Simulation summary

CCSD(T)//ωB97X-D3(BJ) run on the gas-phase ion-pair formation e⁻ + Ba(OH) → Ba⁺ + OH⁻ + e⁻ (remark: not checked against measurements) finished: thermochemical threshold Eth(0 K) = 7.85 eV
PBE0-D3(BJ)//ωB97X-D3(BJ) run on gas-phase dissociative ionization e⁻ + SiH2(NEtMe) → SiH(NEtMe) + H⁺ + 2 e⁻ (remark: not checked against measurements) finished: thermochemical threshold Eth(0 K) = 15.86 eV
PBE0-D3(BJ)//ωB97X-D3(BJ) run on gas-phase dissociative electron attachment e⁻ + TMDSO → CH3SiHOSiH(CH3)2 + CH3⁻, parent molecule: 1,1,3,3-tetramethyldisiloxane (remark: not checked against measurements) finished: thermochemical threshold Eth(0 K) = 3.89 eV
PBE0-D3(BJ)//ωB97X-D3(BJ) run on gas-phase dissociative electron attachment e⁻ + InMe3(SMe2) → InMe2(SMe2)⁻ (as loosely held pieces) + CH3 (remark: not checked against measurements) finished: thermochemical threshold Eth(0 K) = 1.74 eV
ωB97M-V//ωB97X-D3(BJ) run on the gas-phase dissociative ionization e⁻ + Se(SiMe3)Cl → Se(SiMe3) + Cl⁺ + 2 e⁻ (remark: not checked against measurements) finished: thermochemical threshold Eth(0 K) = 15.61 eV
r2SCAN-D4//ωB97X-D3(BJ) run on gas-phase ion-pair formation e⁻ + Ru(OMe) → Ru⁺ + OCH3⁻ + e⁻ (remark: not checked against measurements; an atom's spin-orbit lowering may be too small) finished: thermochemical threshold Eth(0 K) = 8.93 eV
B2GP-PLYP-D3(BJ)//ωB97X-D3(BJ) run on the gas-phase dissociative electron attachment e⁻ + Au(PF3) → Au⁻ + PF3 (remark: not checked against measurements) finished: thermochemical threshold Eth(0 K) = -1.35 eV
ωB97M-V//ωB97X-D3(BJ) run on O⁺ fragment ion production via e⁻ + MoOFCl → MoFCl + O⁺ + 2e⁻ in the gas phase (remark: not checked against measurements) finished: thermochemical threshold Eth(0 K) = 20.38 eV
CCSD(T)//ωB97X-D3(BJ) run on the gas-phase ion-pair formation e⁻ + NiCl(OH) → Ni(OH)⁺ + Cl⁻ + e⁻ (remark: not checked against measurements) finished: thermochemical threshold Eth(0 K) = 9.11 eV
B2GP-PLYP-D3(BJ)//ωB97X-D3(BJ) run on F⁺ fragment ion production via e⁻ + GeH2F2 → GeH2F + F⁺ + 2e⁻ in the gas phase (remark: not checked against measurements) finished: thermochemical threshold Eth(0 K) = 22.90 eV
ωB97M-V//ωB97X-D3(BJ) run on gas-phase dissociative ionization e⁻ + Rh(MeCp)(C4H6) → Rh(C4H6)⁺ + MeCp + 2 e⁻, ligand: butadiene (remark: not checked against measurements) finished: thermochemical threshold Eth(0 K) = 10.45 eV
ωB97M-V//ωB97X-D3(BJ) run on the gas-phase dissociative ionization e⁻ + ZrO → Zr + O⁺ + 2 e⁻ (remark: not checked against measurements; a ground state's spin is unsure; spin-contaminated; an atom's spin-orbit lowering may be too small) finished: thermochemical threshold Eth(0 K) = 21.39 eV
ωB97M-V//ωB97X-D3(BJ) run on the gas-phase dissociative electron attachment e⁻ + Al(EtCp) → Al⁻ + EtCp (remark: not checked against measurements) finished: thermochemical threshold Eth(0 K) = 3.70 eV
r2SCAN-D4//ωB97X-D3(BJ) run on F⁻ + CFClI⁺ ion-pair channel of gas-phase CF2ClI under electron impact (remark: not checked against measurements) finished: thermochemical threshold Eth(0 K) = 9.30 eV
CCSD(T)//ωB97X-D3(BJ) run on the gas-phase dissociative electron attachment e⁻ + AlH(NMe3) → AlH⁻ + NMe3 (remark: not checked against measurements) finished: thermochemical threshold Eth(0 K) = 0.55 eV
r2SCAN-D4//ωB97X-D3(BJ) run on the gas-phase dissociative electron attachment e⁻ + Rh(acac)(chd) → Rh(chd)⁻ + acac, acac: acetylacetonato, chd: 1,3-cyclohexadiene (remark: not checked against measurements) finished: thermochemical threshold Eth(0 K) = 4.08 eV
B2GP-PLYP-D3(BJ)//ωB97X-D3(BJ) run on gas-phase dissociative ionization e⁻ + WF5(SMe) → WF4(SMe) + F⁺ + 2 e⁻ (remark: not checked against measurements) finished: thermochemical threshold Eth(0 K) = 21.58 eV
ωB97M-V//ωB97X-D3(BJ) run on gas-phase dissociative ionization e⁻ + ZnEtI → ZnEt⁺ + I + 2 e⁻ (remark: not checked against measurements) finished: thermochemical threshold Eth(0 K) = 10.36 eV
r2SCAN-D4//ωB97X-D3(BJ) run on ion-pair process e⁻ + AlH3(PH3) → [AlH3]⁻ + [PH3]⁺ + e⁻ (gas phase) (remark: not checked against measurements) finished: thermochemical threshold Eth(0 K) = 9.77 eV
B2GP-PLYP-D3(BJ)//ωB97X-D3(BJ) run on reaction Ga(SiCl3)Cl2(g) + e⁻ → Ga(SiCl3)Cl(g) + Cl⁻(g) (remark: not checked against measurements) finished: thermochemical threshold Eth(0 K) = 0.67 eV
B2GP-PLYP-D3(BJ)//ωB97X-D3(BJ) run on dissociative attachment of a free electron to ZrF2(OH) (gas phase, products ZrF(OH)⁻ and F) (remark: not checked against measurements) finished: thermochemical threshold Eth(0 K) = 6.13 eV
CCSD(T)//ωB97X-D3(BJ) run on gas-phase dissociative ionization e⁻ + PH(iPr) → P(iPr) + H⁺ + 2 e⁻ (remark: not checked against measurements) finished: thermochemical threshold Eth(0 K) = 16.80 eV
B2GP-PLYP-D3(BJ)//ωB97X-D3(BJ) run on gas-phase EI fragmentation pathway MoO2(OH)2 + e⁻ → [MoO2(OH)]⁺ + OH + 2e⁻ (remark: not checked against measurements) finished: thermochemical threshold Eth(0 K) = 13.40 eV
r2SCAN-D4//ωB97X-D3(BJ) run on gas-phase dissociative electron attachment e⁻ + WCp(NO) → W(NO) + Cp⁻ (remark: not checked against measurements; a ground state's spin is unsure) finished: thermochemical threshold Eth(0 K) = 2.42 eV
PBE0-D3(BJ)//ωB97X-D3(BJ) run on gas-phase PH3⁺ formation via e⁻ + AlH3(PH3) → AlH3 + PH3⁺ + 2e⁻ (remark: not checked against measurements) finished: thermochemical threshold Eth(0 K) = 10.38 eV
PBE0-D3(BJ)//ωB97X-D3(BJ) run on the gas-phase dissociative electron attachment e⁻ + CrOBr3 → CrOBr2⁻ + Br (remark: not checked against measurements) finished: thermochemical threshold Eth(0 K) = -1.38 eV
r2SCAN-D4//ωB97X-D3(BJ) run on dissociative attachment of a free electron to TaOF3 (gas phase, products TaOF2⁻ and F) (remark: not checked against measurements) finished: thermochemical threshold Eth(0 K) = 4.98 eV
CCSD(T)//ωB97X-D3(BJ) run on gas-phase OH⁺ formation via e⁻ + Hf(OH)4 → Hf(OH)3 + OH⁺ + 2e⁻ (remark: not checked against measurements) finished: thermochemical threshold Eth(0 K) = 18.57 eV
PBE0-D3(BJ)//ωB97X-D3(BJ) run on Cl⁻ + RuBr2⁺ ion-pair channel of gas-phase RuClBr2 under electron impact (remark: not checked against measurements; a ground state's spin is unsure) finished: thermochemical threshold Eth(0 K) = 8.28 eV
B2GP-PLYP-D3(BJ)//ωB97X-D3(BJ) run on gas-phase dissociative electron attachment e⁻ + Zr(MeCp)2Me(OMe) → Zr(MeCp)Me(OMe)⁻ + MeCp (remark: not checked against measurements) finished: thermochemical threshold Eth(0 K) = 3.88 eV
ωB97M-V//ωB97X-D3(BJ) run on gas-phase electron-impact dissociative ionization SbO + e⁻ → Sb⁺ + O + 2e⁻ (remark: not checked against measurements; an atom's spin-orbit lowering may be too small) finished: thermochemical threshold Eth(0 K) = 12.68 eV
ωB97M-V//ωB97X-D3(BJ) run on gas-phase dissociative ionization e⁻ + Hhfac → hfac + H⁺ + 2 e⁻, parent molecule: hexafluoroacetylacetone (enol), hfac: the neutral radical of the hexafluoroacetylacetonato ligand finished: thermochemical threshold Eth(0 K) = 17.64 eV